Calculated properties

Within DFT (PBEsol), substitutional S on the Te site in tetragonal RbGdTe$_4$ (P4/nbm) (1-in-16 replacement) is found to have a cell spin magnetic moment of 27.96 μB and a largest local magnetic moment (spin contribution) of 6.963 μB.
Within DFT (r2SCAN), cubic Ti$_4$FeRu$_3$Al$_8$ (P$\bar{4}$3m) is found to have a directional harmonic mean hole mass ⟨1/m$_h$*⟩⁻¹ of 0.782 mₑ and a mixing energy relative to TiRuAl$_2$ and TiFeAl$_2$ in the F$\bar{4}$3m structure of 1.972 meV atom⁻¹.
Within MACE-MPA-0 (machine-learned potential), orthorhombic ordered MnNi$_5$Al$_{1.5}$Ga$_{0.5}$ (Amm2) is found to have a compression modulus of 160 GPa.
Within BLYP, monoclinic Ba$_2$Ag$_2$S$_2$Se(001) surface (C2/m) (17.8 Å thick film) is found to have an E$_{vac}$ − E$_{CBM}$ of 2.9 eV.
Substitutional Ir on the Cu site in hexagonal Cu$_3$Sn (P6$_3$/mmc) (1-in-18 replacement) was studied in DFT (PBEsol), where its N(E) within ~0.4 eV of E$_F$ equals 0.313 states/eV per atom.
Within DFT (r2SCAN), Sb substituting for Sn in Pb2SnSe2Te (P3m1) (1 in 4) is found to have an energy of substitution of 1.1 eV.
tetragonal Zr$_2$Si(001) surface (I4/mmm) (7.6 Å thick film) was studied in r²SCAN+SOC, where its theoretical bandgap equals 0.0 eV. Measurements on bulk Zr2Si (tetragonal, I4/mcm) find a band gap of 0 eV (metallic, no gap).
Within MACE-MPA-0 (machine-learned potential), trigonal Zr$_6$CN$_2$ (P$\bar{3}$1m) (remark: doubtful: the cell is unstable against strain in DFT) is found to have a compression modulus of 131 GPa.